{"compound": "Sc10Bi3Te3", "space_group": "P-62m", "method": "r²SCAN+rVV10", "bulk modulus B [GPa]": 75}
{"compound": "Y3Te2Se", "space_group": "C2/m", "method": "GGA-PBEsol", "bulk modulus B [GPa]": 72}
{"compound": "NaAlPo2", "space_group": "I4/mcm", "method": "r²SCAN+rVV10", "net magnetic moment μ [μB per atom]": 0.00}
{"compound": "Rh3BSb", "space_group": "P63/mmc", "method": "r2SCAN meta-GGA", "volumetric mass density [g cm⁻³]": 10.43, "decomposition energy ΔEd (compound minus competing phases) [meV atom⁻¹]": 16, "E_coh per atom [eV per atom]": 5.41, "total DOS at the Fermi energy [per eV per atom]": 0.53}
{"compound": "Ca12IrV7O32", "space_group": "P1", "method": "r2SCAN meta-GGA", "volumetric mass density [g cm⁻³]": 3.85, "decomposition energy ΔEd (compound minus competing phases) [meV atom⁻¹]": 21, "E_coh per atom [eV per atom]": 5.92}
{"compound": "ordered Mg0.25Cd0.75Te", "space_group": "Amm2", "system": "sulfur at an interstitial site", "method": "r²SCAN+rVV10", "S–host binding energy for a single guest atom [eV]": -0.59, "lattice volume expansion due to a single sulfur interstitial [Å^3]": 19.6, "M_tot(host cell + one S atom) − M_tot(host cell) [μ_B]": 0.00}
{"compound": "SmGaTe2", "space_group": "R-3m", "method": "r²SCAN+rVV10", "volume [Å^3/atom]": 31.5}
{"compound": "Gd2Cu2Tl", "space_group": "P4/mbm", "method": "r2SCAN meta-GGA", "volumetric mass density [g cm⁻³]": 9.84, "decomposition energy ΔEd (compound minus competing phases) [meV atom⁻¹]": 10, "E_coh per atom [eV per atom]": 3.89, "total DOS at the Fermi energy [per eV per atom]": 0.48}
{"compound": "MnCo3B4", "space_group": "P21/m", "method": "r2SCAN meta-GGA", "bulk modulus B [GPa]": 285}
{"compound": "Cd3Zn12CoSe16", "space_group": "I-43m", "method": "r2SCAN meta-GGA", "heat of formation [eV per atom]": -0.79}
{"compound": "Ba3Ru2O8", "space_group": "C2/m", "method": "r2SCAN meta-GGA", "calculated energy band gap [eV]": 0.13}
{"compound": "BiInSe", "space_group": "Pnma", "method": "derived from a search for surface states (r²SCAN+rVV10)", "remark": "may differ on a face or cut of like energy", "surface-to-bulk band gap ratio (semilocal DFT) [%]": 95}
{"compound": "TiV5C4", "space_group": "C2/m", "method": "r2SCAN meta-GGA", "volumetric mass density [g cm⁻³]": 5.55, "decomposition energy ΔEd (compound minus competing phases) [meV atom⁻¹]": 80, "E_coh per atom [eV per atom]": 6.45, "total DOS at the Fermi energy [per eV per atom]": 0.52}
{"compound": "ScSe3", "space_group": "Cmcm", "method": "HSE06 hybrid DFT", "calculated energy band gap [eV]": 0.00}
{"compound": "InGaAl2O6", "space_group": "Cm", "method": "r2SCAN meta-GGA", "volume [Å^3/atom]": 10.8}
{"compound": "Fe2CoAl4", "space_group": "I4/mmm", "system": "(1 1 2) surface plane", "method": "r2SCAN meta-GGA", "surface formation energy [J/m2]": 1.88}
{"compound": "CaPbCl4", "space_group": "C2/m", "method": "HSE06+D3", "net magnetic moment μ [μB per atom]": 0.00}
{"compound": "BaRh2Bi2", "space_group": "P21/m", "method": "r²SCAN+rVV10", "calculated energy band gap [eV]": 0.00}
{"compound": "ZnCo3Fe8O16", "space_group": "P1", "method": "r²SCAN+U", "net magnetic moment μ [μB per atom]": 0.68}
{"compound": "AgCuAl2O4", "space_group": "P-6m2", "method": "DD-r²SCANH with spin-orbit coupling", "calculated energy band gap [eV]": 2.76}
{"compound": "NdSeCl", "space_group": "P21/c", "method": "r²SCAN+rVV10", "volume [Å^3/atom]": 28.9}
{"compound": "ordered Sb2Te1.5Se1.5", "space_group": "Cm", "method": "HSE06 hybrid DFT", "calculated direct gap Eg^dir [eV]": 0.23, "calculated band gap with SOC [eV]": 0.06, "experimental value": "Sb2Te1.5Se1.5 (alloy): optical gap = 0.09 eV (optical properties)"}
{"compound": "delafossite AgFeO2", "space_group": "R-3m", "method": "r²SCAN+U", "bulk modulus B [GPa]": 149}
{"compound": "Zn7Sn8BiAs16", "space_group": "P1", "method": "HSEsol", "heat of formation [eV per atom]": -0.16}
{"compound": "stannite-type Cu2CdSiTe4", "system": "(0 0 1) surface plane", "method": "r2SCAN meta-GGA", "surface formation energy [J/m2]": 0.31}
{"compound": "Sc4SbTe3", "space_group": "P63/mmc", "method": "r²SCAN+rVV10", "area-averaged γ of the equilibrium crystal shape (ECS) [J/m2]": 0.91, "dominant facet family's share of the equilibrium crystal shape (ECS) area [%]": 42, "flatness of the equilibrium crystal habit": 1, "elongation of the Wulff shape": 1.19, "sphericity of the Wulff shape": 0.94, "formation energy at a particle size of 5 nm [eV per atom]": -1.144}
{"compound": "xenotime YPO4", "space_group": "I41/amd", "system": "(100) surface", "method": "band alignment (HSE06, as a correction to r²SCAN)", "HSE06 conduction band offset relative to GaAs [eV]": 2.98, "Ev(GaAs) − Ev at the HSE06 level [eV]": 3.51, "minimum carrier injection barrier from GaAs at the lowest-energy surface in HSE06 [eV]": 2.98}
{"compound": "FeNbTe3", "space_group": "P21/m", "method": "r²SCAN+rVV10", "volumetric mass density [g cm⁻³]": 6.59, "decomposition energy ΔEd (compound minus competing phases) [meV atom⁻¹]": 6, "E_coh per atom [eV per atom]": 4.20, "total DOS at the Fermi energy [per eV per atom]": 0.19}
{"compound": "CuNbO3F", "space_group": "P-1", "system": "(1 1 0) surface plane", "method": "r²SCAN+U", "surface formation energy [J/m2]": 0.66}
{"compound": "HgGaSbTe", "space_group": "R3m", "system": "(11-20) surface", "method": "r²SCAN+rVV10", "electron affinity Eea calculated with a semilocal XC functional [eV]": 4.57, "depth of the valence band maximum below the vacuum level in semilocal DFT [eV]": 4.64}
{"compound": "SrCu4Ga2", "space_group": "I4/mmm", "method": "r2SCAN meta-GGA", "shear modulus μ [GPa]": 32, "elastic modulus (E) [GPa]": 86}
{"compound": "Cu16ZnFe7Sn8Se32", "space_group": "I-42m", "method": "r2SCAN meta-GGA", "maximum local magnetic moment [μ_B]": 3.29, "magnetization [T]": 0.00, "min(E_non-FM) − EFM [meV per magnetic atom]": -20}